DFT results

## amorphous In-Ga-Zn oxide (In:Ga:Zn = 1:1:2), In atom (neighbours O at 2.13, 2.16, 2.18 and 2.24 Å; nearest metal Zn at 3.23 Å; 1.96 Å from the defect) with the most spin in its sphere at an O vacancy (charge +1; the missing O was bonded to 2 In and 2 Zn; nearest metals Zn at 1.9 Å, In at 2.0 Å, In at 2.5 Å, Zn at 3.0 Å and Ga at 3.4 Å)
r²SCAN results
remark: not checked against measurements; a learned potential made the glass; this method's Ga and In couplings were 30 to 70% too small in two measured radicals; the isotropic part lacks core polarization; this form is never the stable one in HSE06
¹¹⁵In isotropic hyperfine coupling constant: 3033 MHz
¹¹⁵In hyperfine interaction along the principal axis of weakest coupling: 2954 MHz
intermediate-magnitude principal value of the ¹¹⁵In hyperfine tensor: 2956 MHz
principal ¹¹⁵In hyperfine coupling constant of greatest magnitude: 3190 MHz

## amorphous In-Ga-Zn-O (In:Ga:Zn = 2:1:1), O atom (bonded to 3 In and 1 Zn; 3.96 Å from the defect) at interstitial H (charge +1; as a hydroxyl; nearest metals Zn at 2.3 Å, Zn at 2.3 Å, In at 2.6 Å, Ga at 2.8 Å and In at 3.0 Å)
r²SCAN results
remark: not checked against measurements; a learned potential made the glass; without the cell's charged background, about 0.2 eV higher per unit of positive charge; with the core hole its sign may differ
O 1s binding energy shift in the initial-state approximation, relative to the O mean in the pristine film: 0.17 eV
initial-state O 1s core-level shift (CLS) from the same atom's binding energy in the pristine structure: 0.15 eV

## Σ57 (871)[-111] symmetric tilt grain boundary in fcc Al
r²SCAN results
remark: not checked against measurements; the work of separation may be too high; may not be converged; may depend on the cell's size
W$_{sep}$: 1.80 J/m²

## Si$_{36}$O$_{75}$H$_{6}$ model of amorphous SiO$_{2}$ with a 1:6 OH-to-Si ratio, one CO molecule, at the migration bottleneck of one model cell, inside a ring containing 12 Si and 12 O, centre 0.5 Å from the nearest atom of the guest-free glass, minimum guest–host distance 2.50 Å (C–H)
r2SCAN+rVV10 results
remark: the glass is a bond-switching model; the top is approximate, as no saddle converged
hop length d over the migration barrier: 4.4 Å
maximum host-atom displacement between the endpoints of the migration step: 1.4 Å
energy barrier for that single jump from its higher-energy side at coarser settings: 0.14 eV
hopping barrier for that one jump from its deeper minimum, using coarser settings: 0.19 eV

## bare TiN(100), reaction H2 → H* + H* (with one H going to the surface's N), 1.16 nm² cell
RPBE//r2SCAN+rVV10 results
remark: r2SCAN+rVV10 missed its lab check on barriers
apparent barrier (transition state vs. separated reactants): 1.02 eV

## t-phase Hf$_{0.5}$Zr$_{0.5}$O$_{2}$ (P42/nmc) with 9.38% Ba (cation-site basis) and 4.69% compensating O vacancies (O-site basis), zero external stress, random alloy modelled by one Zr$_{15}$Hf$_{14}$Ba$_{3}$O$_{61}$ SQS
LDA results
remark: the same calculation in r2SCAN+rVV10 missed its lab check; a more distorted form of the stress-free polar phase is lower; the tetragonal cell is distorted, and is tetragonal only on average
ΔE relative to the polar Pca2_1 phase: -56.3 meV per formula unit

## the reaction Si2Cl6* → 2 SiCl3* on Si-terminated PtSi(011) (axes b < a < c)
r2SCAN+rVV10//rev-vdW-DF2 results
remark: not checked against measurements
energy change of the surface reaction, each species adsorbed on its own: -2.02 eV

## titanium monosilicide (Pnma), tungsten incorporated on the titanium sublattice
r²SCAN results
relaxation volume V$_{rel}$ calculated with a supercell of 192 lattice sites: -2.9 Å3
separation between the defect atom and its nearest Si neighbour: 2.54 Å
Q$_{Bader}$(W), defect atom: 0.20 e

## interstitial H near the interface of h-BN on monolayer MoS2, 0.5 Å into the h-BN from interface 1, bonded to 1 N at charge +1, bonded to 1 S at charge -1, Fermi level at the VBM of monolayer MoS2, against H2 molecules
HISS results
remark: one site in one model; includes a wider rearrangement of the stack; not converged with the cell's size; not checked against measurements
formation energy for a defect charge of -1: 3.53 eV

## zinc-blende GaAs (F-43m), Mo on Ga's site, charge -1, no free-carrier scattering, 1e20 defects/cm³
r2SCAN + T-matrix and Boltzmann transport results
remark: this method missed its lab check on dopants that give free carriers; the change in the bonds probably reaches beyond the atoms calculated
avg. phonon-defect scattering rate (ΔM only, f = 0.5 THz): 0.0016 ns⁻¹
avg. phonon-defect scattering rate (ΔM only, f = 1 THz): 0.034 ns⁻¹
avg. phonon-defect scattering rate (ΔM only, f = 1.5 THz): 0.32 ns⁻¹
avg. phonon-defect scattering rate (ΔM only, f = 2 THz): 3.1 ns⁻¹
avg. phonon-defect scattering rate (ΔM only, f = 3 THz): 4.2 ns⁻¹
avg. phonon-defect scattering rate (ΔM only, f = 4 THz): 0.79 ns⁻¹

## 4H-carborundum, complex of nitrogen incorporated on the carbon sublattice and a carbon-site vacancy, 4H polytype, charge 0, spin 1/2, on the hexagonal site of C and the quasi-cubic site of C, about Cs symmetry, nucleus: Si with 2 C at 2.01 Å and 3 Si at 2.37 to 2.63 Å, 2.63 Å from the atom with the most spin
DD-PBE0 on HSE06 geometries results
remark: the isotropic part lacks core polarization
A$_{iso}$(²⁹Si): 71.3 MHz
axial spin-dipolar term b of the ²⁹Si A-tensor (A∥ = a$_{iso}$ + 2b): -8.05 MHz

## amorphous In-Ga-Zn-O (In:Ga:Zn = 1:3:2), Zn atom (bonded to 4 O; 3.72 Å from the defect) at an O vacancy (charge +2; the missing O was bonded to 1 In, 1 Ga and 1 Zn; nearest metals Zn at 2.4 Å, In at 2.9 Å, Ga at 3.2 Å, Ga at 3.3 Å and Ga at 3.4 Å)
HSE06 on r2SCAN geometries results
remark: such values missed their lab check; a learned potential made the glass; the sign means little, as η is near 1
⁶⁷Zn quadrupole coupling C_Q (eQV_zz/h): -13.0 MHz

## gas-phase ion-pair formation e⁻ + Zr(OEt) → Zr⁺ + OEt⁻ + e⁻
ωB97M-V//ωB97X-D3(BJ) results
remark: not checked against measurements; an atom's spin-orbit lowering may be too small
thermochemical threshold E$_{th}$(0 K): 9.73 eV

## Ru adatom on RuAl(210) (CsCl-type, Al-terminated), bulk-truncated surface, most stable termination
GGA-PBEsol results
remark: the same calculation in r2SCAN missed its lab check on pure metals' adatoms; its lowest form is Ru on Al's site plus Al adatom; a lower path may exist; uses lower magnetic states in which it wasn't relaxed
migration energy barrier transverse to [001]: 2.35 eV
ΔE$_{f}$ + ΔE$_{m}$ for diffusive transport perpendicular to [001], stoichiometric crystal at 300 °C: 3.53 eV
E$_{TS}$ − E(lowest metastable state) on the migration path across [001]: 2.00 eV

## the gas-phase reaction Y(NEt2)3 + NH3 → Y(NH2)(NEt2)2 + HNEt2
transition-state theory on ωB97M-V//PBE0-D3(BJ) results
remark: not checked against measurements; the saddle lies below the separated products; the reactants first form a complex; the barrier from the reactants' complex may be much higher
base-10 logarithm of the per-molecule reaction rate in s⁻¹ at 400 °C and p(co-reactant) = 100 Pa: 6.6

## wurtzite GaN containing 8.33 at.% gadolinium relative to total cations, (0001)-oriented film at -3% biaxial strain, single Ga$_{44}$Gd$_{4}$N$_{48}$ special quasirandom structure
r²SCAN results
remark: not checked against measurements
static relative permittivity ε$_{r}$ normal to c at constant strain: 9.66
static k value along c at fixed strain: 11.16